Simulation summary

- NbCr4C5 in R-3m, #166: PET-OMat-S (machine-learned potential) shear modulus (Hill average) 139.7 GPa, Young's modulus (Hill average) 350.5 GPa, elastic constant C11 416.6 GPa, elastic constant C12 132.2 GPa, elastic constant C13 162.7 GPa, elastic constant C33 393.9 GPa
- Fe3Co2Ni2 in Cm, #8: MACE-MPA-0 (machine-learned potential) shear modulus (Hill average) 61.20 GPa, Young's modulus (Hill average) 165.7 GPa
- CaCdMo2O8 in I-4: SevenNet-l3i5 (machine-learned potential) shear modulus (Hill average) 22.59 GPa, Young's modulus (Hill average) 61.96 GPa, elastic constant C11 125.0 GPa, elastic constant C12 59.16 GPa, elastic constant C13 60.06 GPa, elastic constant C33 113.8 GPa
- Ga4SbAs3 in P-43m, #215, on the lattice of In4SbAs3: PET-OMat-S (machine-learned potential) shear modulus (Hill average) 25.04 GPa, Young's modulus (Hill average) 51.07 GPa, elastic constant C11 46.13 GPa, elastic constant C12 3.53 GPa, elastic constant C44 27.89 GPa, Poisson's ratio (Hill average) 0.020
- RuNiAl3 in I4mm, #107: SevenNet-l3i5 (machine-learned potential) shear modulus (Hill average) 41.27 GPa, Young's modulus (Hill average) 113.0 GPa, elastic constant C11 179.6 GPa, elastic constant C12 133.6 GPa, elastic constant C13 117.2 GPa, elastic constant C33 193.3 GPa
- Ga3PAs2 in P3m1, on the lattice of In3PAs2: DFT-PBE (remark: doubtful) shear modulus (Hill average) 27.21 GPa, Young's modulus (Hill average) 53.40 GPa, elastic constant C11 54.28 GPa, elastic constant C12 0.68 GPa, elastic constant C13 -3.35 GPa, elastic constant C33 57.89 GPa
- LiZn2O3 in C2/c, #15: MACE-MPA-0 (machine-learned potential) shear modulus (Hill average) 52.28 GPa, Young's modulus (Hill average) 136.7 GPa, Poisson's ratio (Hill average) 0.307, longitudinal speed of sound in a polycrystal 5.923 km/s, transverse speed of sound in a polycrystal 3.126 km/s, elastic Debye temperature 489.4 K
- CaMg2Sb2 in P-3m1: PET-OMat-S (machine-learned potential) shear modulus (Hill average) 24.61 GPa, Young's modulus (Hill average) 61.31 GPa, elastic constant C11 76.49 GPa, elastic constant C12 28.96 GPa, elastic constant C13 21.73 GPa, elastic constant C33 65.95 GPa
- Li2TaVO6 in R-3, #148, on the lattice of Li2TaAsO6: DFT-PBE shear modulus (Hill average) 97.11 GPa, Young's modulus (Hill average) 243.8 GPa, elastic constant C11 291.2 GPa, elastic constant C12 62.93 GPa, elastic constant C13 126.8 GPa
- Ru2PtCuAl in I4mm, #107: SevenNet-l3i5 (machine-learned potential) shear modulus (Hill average) 69.30 GPa, Young's modulus (Hill average) 192.4 GPa, elastic constant C11 349.6 GPa, elastic constant C12 271.6 GPa, elastic constant C13 253.1 GPa, elastic constant C33 327.2 GPa
- CdZnCl4 in C2/m, #12: r²SCAN+D3(BJ) shear modulus (Hill average) 12.42 GPa, Young's modulus (Hill average) 31.93 GPa
- Ir2CoAl3 in C2/m, #12: SevenNet-0 (machine-learned potential) shear modulus (Hill average) 30.03 GPa, Young's modulus (Hill average) 85.77 GPa, Poisson's ratio (Hill average) 0.428, longitudinal speed of sound in a polycrystal 4.646 km/s, transverse speed of sound in a polycrystal 1.649 km/s, elastic Debye temperature 236.4 K
- InGaAs2 in P3m1, #156: PET-OMat-S (machine-learned potential) shear modulus (Hill average) 28.56 GPa, Young's modulus (Hill average) 71.80 GPa, elastic constant C11 88.19 GPa, elastic constant C12 34.37 GPa, elastic constant C13 21.77 GPa, elastic constant C33 111.3 GPa
- In2GaAs3 in Imm2, on the lattice of In2GaSb3: DFT-PBEsol shear modulus (Hill average) 22.77 GPa, Young's modulus (Hill average) 47.25 GPa, Poisson's ratio (Hill average) 0.038, longitudinal speed of sound in a polycrystal 3.259 km/s, transverse speed of sound in a polycrystal 2.259 km/s, elastic Debye temperature 229.2 K
- In5Al2N7 in C2: PET-OMat-S (machine-learned potential) shear modulus (Hill average) 69.04 GPa, Young's modulus (Hill average) 177.2 GPa
- Pd2NCl in P-4m2, #115: PET-OMat-S (machine-learned potential) shear modulus (Hill average) 13.08 GPa, Young's modulus (Hill average) 37.52 GPa, elastic constant C11 137.6 GPa, elastic constant C12 41.18 GPa, elastic constant C13 86.47 GPa, elastic constant C33 206.5 GPa